Computed values

Formula; Space group; System; Functional; Result
Nb₂FePd; #123; -; MACE-MPA-0 (machine-learned potential); incompressibility 176 GPa
ZrS₂I₂; #2; isolated sheet, 1 layer; LDA; electron affinity χ 4.80 eV